Calculated properties

SiO2(101) (α-cristobalite, 4.9 single silanols/nm²), band of the torsion of OH bonded to Si (mixed with the Si-O stretch of OH bonded to Hf and Si; one mode per cell) at the reacting site after the step O-HfCl2(OH)* + H2O → O-HfCl(OH)2* + HCl (earlier: HfCl4 binds at O-H and loses Cl as HCl, then H2O replaces the grafted group's Cl with OH, releasing HCl), cell area 1.6 nm² | PBEsol (remark: not checked against measurements; the product may have lower forms; rough, from few k-points) | infrared intensity (per cell, summed over both in-plane directions): 100 km/mol